Computed values

crystal; space group; case; method; remark; result; experimental value
ordered CuGaTe1.5S0.5; C2; (101) facet; DFT (r2SCAN); -; surface energy σ 0.4 J/m2; -
Al4Ir5Ta; P4/mmm; -; r²SCAN+rVV10; -; "mass per unit volume 15.07 g/cc; E_compound − E_competing phases -1 meV atom⁻¹; E_coh 7.11 eV/atom; total density of states (TDOS) at EF 0.17 per eV per atom"; -
AgZnInSe3; C2221; carriers: both; HSE06 with spin-orbit coupling where it matters, averaged at 300 K, over all directions; -; average hole effective mass (HSE06) 0.67 m_e; -
Sc5Ge4; Pnma; (100) facet; DFT (PBEsol); -; surface energy σ 1.4 J/m2; -
Bi7CoAl8B16O48; C2; -; hybrid DFT (HSE06); -; computed band-gap energy 2.6 eV; -
MoU2; Fmmm; -; DFT (r2SCAN); -; net magnetic moment μ 0.0 μB per atom; -
lanthanum orthoantimonate; P2_1/c; -; DFT (r2SCAN); -; computed band-gap energy 3.9 eV; -
BeCd3Te4; I-42m; -; hybrid DFT (HSE06); -; computed band-gap energy 2.0 eV; -
Cu8As; Cmcm; (150) surface; DFT (r2SCAN); -; electron work function 4.5 eV; -
jeppeite (K2Ti6O13); C2/m; -; hybrid DFT (HSE06); -; computed band-gap energy 4.5 eV; band gap = 3.5 eV (powder)
Pd3Se4; Fd-3m; (311) facet; RPBE; -; electron work function 5.2 eV; -
BaSiF6; R-3m; -; a search for hops corrected in HSE06 (with a learned potential, which alone relaxed some or all structures); -; Em(V_F) for 3D percolation (HSE06) 1.092 eV; -
SmRh3Si2; P6/mmm; -; DFT (r2SCAN); 4f moments left out; net magnetic moment μ 0.0 μB per atom; -
Sn2Pd13; P-1; (2-10) facet; RPBE; -; surface energy σ 1.0 J/m2; -
Ba3GeCl2; C2/m; -; r²SCANh; -; formation energy -1.8 eV/atom; -
Ni4Ta2O9; P-3c1; -; DFT (r2SCAN); -; "largest site-resolved magnetic moment 1.63 μB; μ0M 0.00 T; energy gain of the FM state over the most stable alternative spin configuration -13 meV per magnetic atom"; -